First-principles data

| Compound | Space group | System | Theory | Remark | A_iso(¹¹⁵In) [MHz] | Anisotropic ¹¹⁵In hyperfine interaction constant b (A∥ = a + 2b) [MHz] |
|---|---|---|---|---|---|---|
| bixbyite In2O3 | Ia-3 | Ga on In's site next to N on O's site, charge +2, spin 1/2, on the In site with 6 O at a mean 2.19 Å, about C1 symmetry, nucleus: In with 5 O at 2.16 to 2.18 Å and 1 N at 2.54 Å, 2.54 Å from the atom with the most spin | PBEsol on HSE06 geometries | the isotropic part lacks core polarization | -69.3 | -1.45 |